Calculated properties

Crystal	System	Functional	Remark	Negative of the energy of occupied level 9 relative to vacuum, counted from the highest, degenerate levels grouped [eV]	Negative of the energy of occupied level 10 relative to vacuum, counted from the highest, degenerate levels grouped [eV]	Negative of the energy of occupied level 11 relative to vacuum, counted from the highest, degenerate levels grouped [eV]
gaseous SeH(SiMe3)	name: hydrido(trimethylsilyl)selenium	G0W0@ωB97X-D3(BJ)//ωB97X-D3(BJ)	not checked against measurements	21.6	22.3	23.2